Calculated properties

rev-vdW-DF2 on r2SCAN+rVV10 geometries predicts that one triplet O2 molecule in amorphous Si2N2O (at one cell's lowest site, centred 2.62 Å from the nearest atom of the undisturbed glass, closest contact O to O 2.67 Å) (remark: not checked against measurements; a learned potential made the glass; the search can miss sites where the gas takes an electron or reacts) has a solution energy (from the free gas, negative if bound) of 0.07 eV. r²SCAN gives Ta on the Hf site in cubic HfN (Fm-3m) (remark: not checked against measurements) a solution energy (against bulk Ta and bulk Hf) of 1.73 eV. r²SCAN predicts that O trapped at a vacancy of Al in Mo3Al (Pm-3n) (O next to 4 Mo, including the vacancy's formation, O taken from H2O with release of H2, removed Al referred to the pure element) (remark: not checked against measurements) has a solution energy (without zero-point energy) of 4.52 eV and a solution energy (with zero-point energy) of 4.29 eV. r2SCAN on r2SCAN+rVV10 geometries predicts that one H2O molecule in amorphous SiOCN (hydrogen content 11 at.%, cell composition Si40O40N18C10H14) (lowest-energy solute site in one amorphous cell, centred 2.21 Å from the nearest atom of the solute-free host, minimum solute–host separation r(H–O) = 1.85 Å) (remark: not checked against measurements; the glass is a bond-switching model; for the intact gas, which may also react with the glass) has a solution energy (from the free gas, negative if bound) of -0.60 eV.